First-principles data

With r2SCAN+rVV10, we obtain for Li3Se8UY3 (space group R-3m) an effective mass of electrons in the (001) plane of 5.9 m_e.
Calculations on Cu3F12KRb4 (space group I4/mmm) with r2SCAN meta-GGA yield an effective mass of electrons in the (001) plane of 0.93 m_e.